Computed values

Q: What does HSE06 give for the (10-10) surface of InNiF6 (R-3) (4.4 Å film) (remark: doubtful: this k-mesh is coarse for a metal)?
A: The conduction band minimum below the vacuum level is 7.92 eV.

Task: estimate the HSE06 result for the (101) surface of Ti6CBi2 (I4/mmm) (19.4 Å film) (remark: doubtful: it includes the strain energy of another functional's geometry).
Answer: surface formation energy 1.16 J/m^2

Q: What does r2SCAN+D3(BJ) give for a 2D form of WSTe (Pmma, orthorhombic) (1L)?
A: The IP is 5.11 eV.

Task: estimate the r2SCAN result for a neutral silicon vacancy (V_{Si}) in NiSi2 (Fm-3m, cubic) (24-atom supercell).
Answer: average outward displacement of the defect's nearest neighbors 0.050 Å and maximum host-atom displacement 0.058 Å

Task: estimate the HSE06 result for ULi2Br6 (C2/m, monoclinic).
Answer: calculated bandgap 2.92 eV

Task: estimate the optB88-vdW result for a neutral Pd-on-Cu antisite in HfPd5Cu2 (C2/m) (32-atom cell).
Answer: average DOS within approximately ±0.4 eV of the Fermi level 0.316 states/eV per atom

Task: estimate the SOGGA result for a neutral iron vacancy (V_{Fe}) (site 4 of 4) in Fe8TiSc3 (R3m, rhombohedral) (36-atom supercell) (remark: doubtful).
Answer: average DOS within approximately ±0.4 eV of the Fermi level 0.924 states/eV per atom, spin polarization near the Fermi level -8.21 %, net magnetic moment of the simulation cell (spin only) 34.23 Bohr magnetons and largest atomic spin magnetic moment 2.025 Bohr magnetons

Task: estimate the PBEsol result for the (010) surface of WMoIrAg (Pmm2) (20.2 Å film).
Answer: surface formation energy 2.32 J/m^2

Q: What does HSE06 give for a PtV7(100) slab (I4/mmm, tetragonal) (film thickness 6.3 Å)?
A: The average DOS within approximately ±0.2 eV of the Fermi level is 0.852 states/eV per atom.

Q: What does r2SCAN+SOC give for a Ga3RhSr(100) slab (I4mm, tetragonal) (film thickness 6.5 Å) (remark: doubtful: it includes the strain energy of another functional's geometry)?
A: The surface formation energy is 0.97 J/m^2.

Task: estimate the LAK result for a neutral nitrogen vacancy (V_{N}) (site 6 of 8) in ordered Ge1.5Si1.5N4 (P3, trigonal) (28-atom cell, chemical potentials of the pure elements) (remark: doubtful: it includes the strain energy of another functional's geometry).
Answer: energy of formation 6.54 eV

Task: estimate the r2SCAN result for iron-site nickel (Ni_{Fe}) in FeCrCoO4 (Imma, orthorhombic) (substituted fraction x = 1/4) (remark: not the ground state).
Answer: a-axis length 5.842 Å, b lattice parameter 5.944 Å, c-axis lattice parameter 8.375 Å, ⟨dNN⟩ (dopant site, 4-fold coordination) 1.958 Å and relative change in volume per atom -0.676 %

Task: estimate the r2SCAN result for a neutral Hf vacancy in HfAuAl (P63/mmc) (36-atom cell) (remark: doubtful: the cell's symmetry or starting geometry may have kept it from a lower structure).
Answer: average outward displacement of the defect's nearest neighbors -0.121 Å and maximum host-atom displacement 0.455 Å

Task: estimate the MACE-MPA-0 (machine-learned potential) result for double perovskite MoNiBa2O6.
Answer: bulk modulus 117 GPa

Task: estimate the r2SCAN result for ordered Hg0.2Zn0.8S0.2Te0.8 (F222, orthorhombic).
Answer: a-axis length 6.056 Å, b lattice parameter 6.065 Å, c-axis lattice parameter 30.30 Å, calculated density 5.995 g/cm3, nearest-neighbor distance averaged over all atoms 2.592 Å and average bond length from Te to its 4 closest atoms 2.677 Å

Task: estimate the r2SCAN result for an Al3IrNb2(10-10) slab (P63/mmc, hexagonal) (film thickness 4.5 Å).
Answer: nearest-neighbor distance averaged over all atoms 2.519 Å, distance between the top and bottom atomic planes of the slab 2.997 Å and minimum atomic pair distance r_min 2.496 Å

Task: estimate the HSE06 result for Al7Mn8As (Fd-3m, cubic) (far configuration) (remark: doubtful: it includes the strain energy of another functional's geometry).
Answer: defect pairing energy (negative when pairing is favourable) -0.155 eV

Q: What does PBEsol give for the (010) surface of YScO4 (Cm) (3.5 Å film)?
A: The IP is 4.89 eV.

Q: What does r2SCAN give for magnesium-site gold (Au_{Mg}) in alpha-Mg2C3 (substituted fraction x = 1/12) (remark: doubtful: the moment doesn't fit the electron count, so bands are partly filled on this k-mesh)?
A: The net magnetic moment of the simulation cell (spin only) is 0.861 Bohr magnetons and the largest atomic spin magnetic moment is 0.104 Bohr magnetons.

Q: What does r2SCAN+D4+SOC give for a MgBaPF(100) slab (P4/nmm, tetragonal) (film thickness 8.6 Å)?
A: The conduction band minimum below the vacuum level is 2.07 eV.

Task: estimate the r2SCAN result for Cd substituting for Ga in InGaS2 (I4/mcm) (1 in 8).
Answer: average DOS within approximately ±0.4 eV of the Fermi level 0.194 states/eV per atom

Q: What does LDA give for IrPTe (Pmn21)?
A: The calculated lowest direct band-gap energy E_dir is 1.168 eV.

Task: estimate the r2SCAN result for an In4Ag2RhBa(11-20) slab (R-3m, rhombohedral) (film thickness 11.5 Å) (remark: doubtful).
Answer: average DOS within approximately ±0.2 eV of the Fermi level 0.390 states/eV per atom

Q: What does LDA give for oxygen-site sulfur (S_{O}) (next to 1 Te) in Bi6TeO12 (R-3, rhombohedral) (substituted fraction x = 1/24) (remark: doubtful: it includes the strain energy of another functional's geometry)?
A: The substitutional energy is 3.09 eV.

Task: estimate the MGGAC result for the (010) surface of Ga3NAsSb (Cm) (5.7 Å film).
Answer: IP 5.52 eV

Task: estimate the PBEsol result for a neutral Ga vacancy in InGaAl2N4 (Amm2) (32-atom cell, from the pure elements).
Answer: energy of formation 7.25 eV

Q: What does PBEsol give for Sn3In5Au4 (I-42m, tetragonal)?
A: The average DOS within approximately ±0.4 eV of the Fermi level is 0.351 states/eV per atom.

Task: estimate the r2SCAN result for a 2D form of SnTiSSe3 (Pm, monoclinic) (1L).
Answer: average DOS within approximately ±0.2 eV of the Fermi level 0.180 states/eV per atom

Task: estimate the r2SCAN result for CoRu2Sc3 (Cmmm, orthorhombic).
Answer: calculated bandgap 0.00 eV

Q: What does DD-RSH-CAM give for sulfur-site antimony (Sb_{S}) (site 5 of 5) in ordered W0.5Mo0.5S1.25Se0.75 (Cm, monoclinic) (Sb doping level: 10%) (remark: doubtful: a hybrid seldom loses a moment, so this one has probably kept a false state from its start)?
A: The calculated largest energy gap near the Fermi level is 1.056 eV, the calculated energy separation between the highest filled and lowest empty states is 0.000 eV, the net magnetic moment of the simulation cell (spin only) is 0.000 Bohr magnetons and the largest atomic spin magnetic moment is 0.002 Bohr magnetons.

Q: What does LDA give for RuWO4 (Cmmm, orthorhombic)?
A: The average DOS within approximately ±0.2 eV of the Fermi level is 0.482 states/eV per atom.

Q: What does LDA give for a slab cut parallel to the (100) plane of Ga2La2Mg (ca. 8 Å thick, in the ordered crystal's own setting, outermost Ga sites occupied by Si)?
A: The average DOS within approximately ±0.2 eV of the Fermi level is 0.796 states/eV per atom.